Computed values

ZrSn2S3Se3 in P3m1, using the ZrPt2S3Se3 cell parameters
functional: rVV10
remark: without LO-TO splitting
highest optical phonon frequency at Γ: 336 1/cm

Mo6GaGe in Pm-3
functional: r2SCAN
N(E) within ~0.4 eV of EF: 0.451 states/eV per atom
GH: 129.2 GPa
E_VRH: 330.4 GPa
highest Gamma-point phonon wavenumber of the calculated cell: 264.1 1/cm
mixing energy relative to Mo3Ge and Mo3Ga in the Pm-3n structure: -9.395 meV atom⁻¹
Poisson's ratio νH in the Hill approximation: 0.279

Sr2Mg2Pd2SnGe3 in C2
functional: PBEsol
enthalpy of formation: -0.61 eV atom⁻¹

PbSnSeTe in R3m
functional: PBEsol
lattice constant a: 4.380 angstrom
cell parameter along the c axis: 21.44 angstrom
density ρ: 7.447 g/cm³
mean NN distance: 3.046 angstrom

CaMgAu2Ga in I-4m2
functional: r2SCAN
ab-plane electron-phonon resistivity at 300 K: 15.64 micro-ohm cm
phonon contribution to the c-axis resistivity at 300 K: 18.40 micro-ohm cm
dimensionless electron–phonon coupling λel-ph: 0.483
electronic mean free path at T = 300 K: 7.426 nm

Ti6Mn3TlCd2 in Cmmm
functional: HSE06
enthalpy of formation: 0.20 eV atom⁻¹

RbC2O2 in C2/m
functional: r2SCAN
remark: doubtful: it relaxed to a cell whose proportions differ from the given one's by over 8%
min. optical phonon freq. at Γ (imag. as negative): 73.54 1/cm
relative permittivity εr (electronic contribution, averaged over directions): 2.597
orientationally averaged refractive index in the long-wavelength limit: 1.611

LaIrH6 in R-3m, (11-20) biaxial strain, ε = +2.4%
functional: r²SCAN+D3(BJ)
static εr: 28.8